We ran LAK on S substituting for O in β-PbO2 (P42/mnm) (1 in 16) (remark: doubtful: it includes the strain energy of another functional's geometry) and found that its substitution energy is 2.47 eV.
We ran v2-sregTM on a (0001) film of Zr3In (about 10 Å thick) and found that its electron work function is 4.17 eV.